Calculated properties

## In₀.₉₃₇₅Ga₀.₀₆₂₅As₀.₃₁₂₅P₀.₆₈₇₅/Al₀.₁₈₇₅In₀.₈₁₂₅P, strained to InP (001)
HSE06 + SOC results
Ec(second layer) - Ec(first layer): 0.400 eV
Ev(first layer) - Ev(second layer): 0.238 eV
calculated energy gap of the first layer: 1.038 eV
calculated energy gap of the second layer: 1.676 eV

## Pb₃Zr/a-HfO₂
r²SCAN results
remark: a learned potential made the glass
metal work function after separation from the dielectric: 3.688 eV
work of adhesion Wad for rigid separation: 0.892 J/m2

## Ga₀.₅In₀.₅P/Ga₀.₈₇₅Al₀.₁₂₅As, strained to GaAs (001)
HSE06 + SOC results
Ec(second layer) - Ec(first layer): -0.102 eV
Ev(first layer) - Ev(second layer): -0.399 eV
calculated energy gap of the first layer: 1.940 eV
calculated energy gap of the second layer: 1.439 eV

## cubic InP(110)/cubic AlAs(110) heterojunction
r2SCAN+rVV10 with HSE06 band edges results
Ev(film) - Ev(substrate): 0.21 eV

## tetragonal AlGaAs₂(100) [zincblende (110)]/tetragonal CuAlSe₂(110)
r2SCAN+rVV10 results
ideal work of separation (W_sep): 1.55 J/m2
shortest film–substrate distance: 2.33 angstrom
interfacial dipole: -0.05 eV

## Os(0001)/B-terminated aluminium diboride-type TiB₂(0001) interface
r2SCAN+rVV10 results
separation work: 5.06 J/m2
effective work of adhesion min(W_sep, 2γ_metal): 5.06 J/m2
wetting angle: 67 deg
interface spacing: 1.98 angstrom

## trigonal Ni₂In₃(0001)/cubic Co₂MnSi(111)
r2SCAN+rVV10 results
ideal work of separation (W_sep): 3.26 J/m2
shortest film–substrate distance: 2.38 angstrom
contact potential difference (CPD): 0.43 eV

## AlSi/a-ZrO₂
r2SCAN with HSE06 band edges results
remark: a learned potential made the glass; doubtful
φBp: 4.236 eV